1. tetradymite-type Bi2Se2Te, isolated sheet, 3 monolayers: PBE0@PBE VBM depth below vacuum 6.0 eV
2. 3R-MoTe2 (space group R3m), sheet, 3 layers: HSE06@PBE (remark: doubtful) VBM depth below vacuum 4.8 eV [experimental value: MoTe2 (P63/mmc): ionisation energy 4.9 eV ((0001) face, photoemission)]
3. gallium(II) sulfide, isolated sheet: HSE06@PBE VBM depth below vacuum 6.8 eV
4. InS (space group P63/mmc), sheet, 2 layers: PBE+D3(BJ) VBM depth below vacuum 6.1 eV
5. (010) orthorhombic MgO2Zn surface (space group Pmc21, orthorhombic), 5.6 Å thin film: r2SCAN VBM depth below vacuum 5.4 eV
6. (010) orthorhombic lanthanum sesquisulfide surface (space group Pnma, orthorhombic), 6.1 Å thin film: HSE06@PBE VBM depth below vacuum 5.5 eV
7. 1T-hafnium disulphide, isolated sheet, 2 monolayers: LDA VBM depth below vacuum 6.5 eV
8. KF (space group Fm-3m), (001) surface, 8.1 Å film: PBE+D3(BJ) VBM depth below vacuum 6.0 eV [experimental value: KF (Fm-3m): ionisation energy 10.44 eV (photoelectric threshold)]
9. (010) monoclinic Sb2SeTe2 surface (space group Cm, monoclinic), 4.2 Å thin film: PBE VBM depth below vacuum 5.0 eV
10. (010) orthorhombic InN3ScY surface (space group Imm2, orthorhombic), 7.0 Å thin film: PBEsol VBM depth below vacuum 3.9 eV
11. (11-20) rhombohedral As2Ga2In3P3 surface (space group R3m, rhombohedral), 8.2 Å thin film: PBE+D3(BJ) VBM depth below vacuum 5.1 eV
12. WMoS4 (space group C2/m), sheet, 2 layers: LDA VBM depth below vacuum 5.6 eV